According to PBE0-D3(BJ), gaseous Ga(NEtMe)3 has a shortest Ga-N distance, centre to ligand of 1.817 Å, a r_max(Ga–N), central atom to ligand of 1.830 Å, a partial charge on the central Ga from IAO population analysis of 0.92 e and a central-atom Ga charge from Bader charge analysis of 1.67 e.

According to r²SCAN, Ga1 N1 (P63mc) (WZ phase, relaxed [0001] tensile test, constant P = −2 GPa, σ and ε referenced to the hydrostatic state) has a min. Ga-N distance at max. stress (neighbors defined at zero strain) of 1.96 Å and a largest separation of initially neighbouring gallium and nitrogen atoms at the highest stress reached of 2.24 Å.